First-principles data

the breaking of the Al-O bond in a cluster model of Al2O3, Al(OH)F(H2O)-OAl(OH)2(H2O), by HF with H3O⁺ participation in the aqueous phase (explicit solvation by 3 extra waters, 1 molar etchant in preassociated form, bond from metal to entering group formed first) was studied in ωB97M-V/C-PCM//B3LYP-D4 (remark: this method missed its lab check; the metal has fewer neighbors than in many solids, so may react far more easily than its film; the metal may hold too few waters; ωB97M-V's barriers on metals are below measured ones; forms with a further bridge, which can be much lower, were left out), where its Gibbs free energy barrier at 25 °C (largest rise from the reactants or any preceding minimum) equals 60.8 kJ/mol and its common logarithm of the transition-state theory (TST) rate per bond per second with 1 molar pre-associated etchant at 25 °C equals 2.1.

the reaction in which H2O2 in water oxidizes the gallium–nitrogen bond of the GaN model cluster GaCl2(H2O)-NH2 (3 extra explicit H2O, [etchant] = 1 M, multistep oxidation pathway) was studied in ωB97M-V/C-PCM//B3LYP-D4 (remark: this method missed its lab check; probably too high, as this functional overestimates saddles with a long O-O bond; the metal has fewer neighbors than in many solids, so may react far more easily than its film; the metal may hold too few waters; ωB97M-V's barriers on metals are below measured ones), where its Gibbs free energy barrier at 25 °C (largest rise from the reactants or any preceding minimum) equals 161.5 kJ/mol and its log10 of the per-bond transition state theory rate in s⁻¹ at 25 °C in 1 M etchant equals -15.5.

Within LC-ωPBE-D3(BJ)/SMD//B3LYP-D4, rupture of the Si–O linkage of Si(OH)3-OSiH3 (a molecular model of SiO2) on attack by HF together with HCl in water (associative mechanism, not the lowest pathway located, 3 additional explicit waters, preformed etchant complex at 1 mol/L) (remark: this method missed its lab check) is found to have a Gibbs free energy barrier at 25 °C (largest rise from the reactants or any preceding minimum) of 64.8 kJ/mol.

the aqueous cleavage of the Si-O bond of Si(CH3)(OH)2-OSiH3 (a cluster model of a low-k organosilicate) by HF with HCl (3 further explicit waters, etchant at 1 mol/L, its parts already together, an alternative to the lowest path found, associative path) was studied in PBE0-D3(BJ)/SMD//B3LYP-D4 (remark: this method missed its lab check), where its Gibbs free energy barrier at 25 °C (largest rise from the reactants or any preceding minimum) equals 64.7 kJ/mol.

Within ωB97M-V/C-PCM//B3LYP-D4, the aqueous cleavage of the Si-H bond of Si(OSiH3)3-H (a cluster model of silicon's native oxide) by HO2⁻ (keeping its O-O bond) (3 additional explicit water molecules, 1 M etchant, associative mechanism) (remark: this method missed its lab check) is found to have a Gibbs free energy barrier at 25 °C (largest rise from the reactants or any preceding minimum) of 52.5 kJ/mol and a log10 of the per-bond transition state theory rate in s⁻¹ at 25 °C in 1 M etchant of 3.6.

Within PBE0-D3(BJ)/SMD//B3LYP-D4, Ga–As bond cleavage in Ga(OH)2(H2O)-AsH2 (a cluster model of GaAs) by OH⁻ in aqueous solution (6 extra explicit H2O, [etchant] = 1 M, hydrolysis pathway) (remark: this method missed its lab check; rough, as its top isn't a saddle; the metal has fewer neighbors than in many solids, so may react far more easily than its film; the metal may hold too few waters; ωB97M-V's barriers on metals are below measured ones) is found to have a Gibbs free energy barrier at 25 °C (largest rise from the reactants or any preceding minimum) of 74.9 kJ/mol and a log10 of the per-bond transition state theory rate in s⁻¹ at 25 °C in 1 M etchant of -0.3.

the aqueous cleavage of the Al-N bond of [Al(OH)3-NH2]⁻ (a cluster model of AlN in an alkali) by F⁻ (3 additional explicit H₂O, etchant at 1 mol L⁻¹, path starting with binding of the new group at the metal center) was studied in LC-ωPBE-D3(BJ)/SMD//B3LYP-D4 (remark: this method missed its lab check; continuum solvation is poor at so high a charge; the metal has fewer neighbors than in many solids, so may react far more easily than its film; the metal may hold too few waters; ωB97M-V's barriers on metals are below measured ones), where its Gibbs free energy barrier at 25 °C (largest rise from the reactants or any preceding minimum) equals 42.9 kJ/mol and its log10 of the per-bond transition state theory rate in s⁻¹ at 25 °C in 1 M etchant equals 5.3.

the silicon nitride wet-etch step in which aqueous H3O⁺ breaks the Si-N bond of the model cluster Si(NH2)2(OH)-NHSiH3 by acid hydrolysis (3 additional explicit water molecules, 1 M etchant, associative mechanism) was studied in LC-ωPBE-D3(BJ)/SMD//B3LYP-D4 (remark: this method missed its lab check; probably overstates the barrier, as another protonated group would leave first; ωB97M-V's Si-N barriers are far below those from measured etch rates), where its Gibbs free energy barrier at 25 °C (largest rise from the reactants or any preceding minimum) equals 51.7 kJ/mol and its log10 of the per-bond transition state theory rate in s⁻¹ at 25 °C in 1 M etchant equals 3.7.

Within r²SCAN-D4/SMD//B3LYP-D4, the aqueous oxidation of the Si-Si bond of SiH(OSiH3)(SiH3)-SiH3 (a cluster model of silicon's native oxide) by H2O2 (3 extra explicit H2O, [etchant] = 1 M, multistep oxidation pathway) (remark: this method missed its lab check) is found to have a Gibbs free energy barrier at 25 °C (largest rise from the reactants or any preceding minimum) of 60.5 kJ/mol and a log10 of the per-bond transition state theory rate in s⁻¹ at 25 °C in 1 M etchant of 2.2.

Within LC-ωPBE-D3(BJ)/SMD//B3LYP-D4, the aqueous cleavage of the Si-B bond of Si(OH)3-BH3⁻ (a cluster model of boron-doped silicon) by HF2⁻ (explicit solvation by 3 extra waters, 1 molar etchant, direct channel, not via an adduct) (remark: this method missed its lab check; continuum solvation is poor at so high a charge) is found to have a Gibbs free energy barrier at 25 °C (largest rise from the reactants or any preceding minimum) of 104.0 kJ/mol and a log10 of the per-bond transition state theory rate in s⁻¹ at 25 °C in 1 M etchant of -5.4.

H2O2-induced Hf–N bond breaking without O–O dissociation at an oxidized hafnium nitride surface in water (cluster model: Hf(OH)3-NHHf(OH)3) (3 additional explicit H₂O, etchant at 1 mol L⁻¹, path starting with binding of the new group at the metal center) was studied in ωB97M-V/C-PCM//B3LYP-D4 (remark: this method missed its lab check; the metal has fewer neighbors than in many solids, so may react far more easily than its film; the metal may hold too few waters; ωB97M-V's barriers on metals are below measured ones; forms with a further bridge, which can be much lower, were left out), where its Gibbs free energy barrier at 25 °C (largest rise from the reactants or any preceding minimum) equals 78.4 kJ/mol and its log10 of the per-bond transition state theory rate in s⁻¹ at 25 °C in 1 M etchant equals -0.9.

the aqueous cleavage of the In-O bond of [In(OH)3-OSi(OH)3]⁻ (a cluster model of a silicate of In) by HCl (3 further explicit waters, etchant at 1 mol/L, its parts already together, a path on which the metal first binds the new group) was studied in ωB97M-V/C-PCM//B3LYP-D4 (remark: this method missed its lab check; the metal has fewer neighbors than in many solids, so may react far more easily than its film; the metal may hold too few waters; ωB97M-V's barriers on metals are below measured ones; forms with a further bridge, which can be much lower, were left out), where its Gibbs free energy barrier at 25 °C (largest rise from the reactants or any preceding minimum) equals 37.2 kJ/mol and its common logarithm of the transition-state theory (TST) rate per bond per second with 1 molar pre-associated etchant at 25 °C equals 6.3.

aqueous-phase Si–N bond breaking by HF in silicon nitride modeled by the Si(NHSiH3)2(OH)-NHSiH3 cluster (3 additional explicit water molecules, 1 M etchant, associative mechanism) was studied in ωB97M-V/SMD//B3LYP-D4 (remark: this method missed its lab check; ωB97M-V's Si-N barriers are far below those from measured etch rates), where its Gibbs free energy barrier at 25 °C (largest rise from the reactants or any preceding minimum) equals 45.4 kJ/mol, its log10 of the per-bond transition state theory rate in s⁻¹ at 25 °C in 1 M etchant equals 4.8 and its log_10 of the per-bond second-order Eyring rate constant (M⁻¹ s⁻¹) at 25 °C in the dilute limit equals 4.8.

Si–O scission in SiO2 by NH2OH(aq) (attacking atom: O, cluster model: SiF3-OSi(OH)3) (3 additional explicit water molecules, 1 M etchant, associative mechanism) was studied in ωB97M-V/C-PCM//B3LYP-D4 (remark: this method missed its lab check; a lower path may exist), where its Gibbs free energy barrier at 25 °C (largest rise from the reactants or any preceding minimum) equals 43.5 kJ/mol and its log10 of the per-bond transition state theory rate in s⁻¹ at 25 °C in 1 M etchant equals 5.2.

the cleavage of the Si–O bond by aqueous F⁻ in the SiF3-OSi(OH)F2 cluster model of SiO2 (3 extra explicit H2O, [etchant] = 1 M, associative alternative to the lowest pathway found) was studied in ωB97M-V/C-PCM//B3LYP-D4 (remark: this method missed its lab check; rough, as a constrained structure stands in for a saddle; the vibrations don't confirm a saddle), where its Gibbs free energy barrier at 25 °C (largest rise from the reactants or any preceding minimum) equals 44.4 kJ/mol.

the aqueous cleavage of the As-O bond of As(OH)2-OAs(OH)2 (a cluster model of the native oxide of a III-V compound of As) by water (3 further explicit waters, in pure water, associative path) was studied in r²SCAN-D4/SMD//B3LYP-D4 (remark: this method missed its lab check), where its Gibbs free energy barrier at 25 °C (largest rise from the reactants or any preceding minimum) equals 70.7 kJ/mol and its per-bond log10 TST rate (rate in s⁻¹) in water alone at T = 25 °C equals 0.4.

the aqueous cleavage of the Si-O bond of Si(CH2Cl)(OH)2-OSiH3 (a cluster model of a low-k film or a silane's monolayer) by HF with H3O⁺ (associative mechanism, not the lowest pathway located, 3 additional explicit waters, preformed etchant complex at 1 mol/L) was studied in r²SCAN-D4/SMD//B3LYP-D4 (remark: this method missed its lab check; the vibrations don't confirm a saddle), where its Gibbs free energy barrier at 25 °C (largest rise from the reactants or any preceding minimum) equals 66.2 kJ/mol.

Within DLPNO-CCSD(T)/CBS//B3LYP-D4 plus ωB97M-V/SMD solvation, the hydrolytic cleavage of Ge–H by liquid water in the GeH(SiH3)2–H cluster representing SiGe (extra explicit H2O: 3, medium: pure water, mechanism: direct with no adduct) (remark: this method missed its lab check; ωB97M-V's barriers for Ge and SiGe are far above those from measured etch rates) is found to have a Gibbs free energy barrier at 25 °C (largest rise from the reactants or any preceding minimum) of 210.4 kJ/mol and a per-bond log10 TST rate (rate in s⁻¹) in water alone at T = 25 °C of -24.1.

Within PBE0-D3(BJ)/SMD//B3LYP-D4, the aqueous cleavage of the Si-H bond of Si(OH)3-H by F⁻ (3 further explicit waters, etchant at 1 mol/L, associative path) (remark: this method missed its lab check) is found to have a Gibbs free energy barrier at 25 °C (largest rise from the reactants or any preceding minimum) of 66.4 kJ/mol and a log10 of the per-bond transition state theory rate in s⁻¹ at 25 °C in 1 M etchant of 1.2.

H3O⁺-assisted hydrolysis of B(OH)2–NHSiH3 (a cluster mimicking SiBN) at the B–N bond in water (3 extra explicit H2O, [etchant] = 1 M, associative alternative to the lowest pathway found) was studied in DLPNO-CCSD(T)/CBS//B3LYP-D4 plus ωB97M-V/SMD solvation (remark: this method missed its lab check), where its Gibbs free energy barrier at 25 °C (largest rise from the reactants or any preceding minimum) equals 52.1 kJ/mol.

the cleavage of the Si–Ge bond by aqueous F⁻ in the Si(GeH3)(OH)2-GeH3 cluster model of SiGe (3 additional explicit water molecules, 1 M etchant, associative mechanism) was studied in ωB97M-V/C-PCM//B3LYP-D4 (remark: this method missed its lab check; ωB97M-V's barriers for Ge and SiGe are far above those from measured etch rates), where its Gibbs free energy barrier at 25 °C (largest rise from the reactants or any preceding minimum) equals 36.4 kJ/mol and its log10 of the per-bond transition state theory rate in s⁻¹ at 25 °C in 1 M etchant equals 6.4.

the aqueous cleavage of the Hf-O bond of Hf(OH)3-OTi(OH)3 (a cluster model of doped or mixed HfO2) by HF with H3O⁺ (explicit solvation by 3 extra waters, 1 molar etchant in preassociated form, bond from metal to entering group formed first) was studied in r²SCAN-D4/SMD//B3LYP-D4 (remark: this method missed its lab check; rough, as its top isn't a saddle; the metal has fewer neighbors than in many solids, so may react far more easily than its film; the metal may hold too few waters; ωB97M-V's barriers on metals are below measured ones; forms with a further bridge, which can be much lower, were left out), where its Gibbs free energy barrier at 25 °C (largest rise from the reactants or any preceding minimum) equals 65.4 kJ/mol and its common logarithm of the transition-state theory (TST) rate per bond per second with 1 molar pre-associated etchant at 25 °C equals 1.3.

Within PBE0-D3(BJ)/SMD//B3LYP-D4, the aqueous cleavage of the Si-N bond of Si(OSi(OH)3)(OH)2-NHSiH3 (a cluster model of nitride with silica on it) by water (neat H₂O, associative path, 3 added explicit H₂O) (remark: this method missed its lab check; ωB97M-V's Si-N barriers are far below those from measured etch rates) is found to have a Gibbs free energy barrier at 25 °C (largest rise from the reactants or any preceding minimum) of 75.5 kJ/mol and a per-bond log10 TST rate (rate in s⁻¹) in water alone at T = 25 °C of -0.4.

Within DLPNO-CCSD(T)/CBS//B3LYP-D4 plus ωB97M-V/SMD solvation, the reaction of the F⁻ anion with the silicon nitride model compound SiF3-NHSiH3 to break the Si–N bond under aqueous conditions (1 further explicit water, etchant at 1 mol/L, associative path) (remark: this method missed its lab check; another path, with a much lower barrier, may be taken instead; with so few waters the separated reactants lie too high, so the etchant seems too reactive; ωB97M-V's Si-N barriers are far below those from measured etch rates) is found to have a Gibbs free energy barrier at 25 °C (largest rise from the reactants or any preceding minimum) of 79.1 kJ/mol and a log10 of the per-bond transition state theory rate in s⁻¹ at 25 °C in 1 M etchant of -1.1.